r²SCAN+SOC gives TlSrBaRbI$_6$ (space group R3) an energy of mixing ΔE$_{mix}$ (reference states: RbBa$_2$TlI$_6$ and RbSr$_2$TlI$_6$, both in space group R3) of 1.505 meV per atom.